First-principles data

According to r2SCAN on r2SCAN+rVV10 geometries, a Cl atom (bonded to Nb) of intact adsorbed NbCl5 on adsorbate-free Ru(0001) (coverage 0.99 × 10¹⁴ cm⁻²) has a Bader atomic charge q(Cl) in the electronic ground state of -0.57 e. According to r2SCAN on r2SCAN+rVV10 geometries, a Cl atom (in Cl3H2HfO3Si; bonded to Si; one of 3 alike) of the adsorbed product of the step Hf-O-H* + SiCl4 → Hf-O-SiCl3* + HCl (earlier: HfCl4 binds at O-H and loses Cl as HCl, then H2O replaces the grafted group's Cl with OH, releasing HCl (three times)) on α-cristobalite SiO₂(101) surface with 4.9 single silanol groups per nm² (coverage 0.61 × 10¹⁴ cm⁻²) (remark: the product may have lower forms) has a Bader atomic charge q(Cl) in the electronic ground state of -0.74 e, a final-state partial charge on Cl from Bader analysis, including the charge of the core hole of 0.03 e and a Bader electron gain ΔN of the adsorbate in response to core ionization (overestimates the transferred charge) of 0.06.